F3Ga (space group #12) by r2SCAN -> elastic shear modulus 14.7 GPa, elastic modulus (E) 38.2 GPa
AlBHf2 (space group #194) by HSE06 -> theoretical band gap 0.00 eV
As4CdGa4S (space group #160) by HSE06 with spin-orbit coupling where it matters, averaged at 300 K, over all directions -> direction-averaged hole mass from HSE06 0.33 mₑ
BaMo3O10 (space group #14) by HSE06 -> theoretical direct gap Eg^dir 3.91 eV, calculated density 4.88 g cm⁻³, energy above the convex hull of competing phases 18 meV per atom
AgF6LiSi (space group #163) by r2SCAN+rVV10 -> magnetic moment per atom 0.00 μB/atom
SrMgSn (space group Pnma), (112) surface by r2SCAN -> workfunction 3.37 eV
Al20UV2 (space group #227) by r2SCAN, from the Fermi surface -> direction-averaged plasma frequency 2.12 eV
Cu8Ga7InO16 (space group #12) by r2SCANh -> ΔHf -1.51 eV atom⁻¹
hydrohalite (NaCl·2H2O) by r2SCAN+rVV10 -> elastic shear modulus 8 GPa, elastic modulus (E) 22 GPa
N8Ti7Zr (space group #225) by r2SCAN -> bulk modulus B0 289 GPa
Dy3CoO6 (space group Cmc21) by r2SCAN -> bulk modulus B0 149 GPa
A15 Nb3Os (space group Pm-3n) by r2SCAN -> elastic shear modulus 95 GPa, elastic modulus (E) 252 GPa